formula, functional, work of separation [J/m²], shortest distance across [Å], interface dipole [eV]
tetragonal LaCuOS (101)/hexagonal AlN (10-10), r²SCAN+rVV10, 1.44, 1.80, -0.137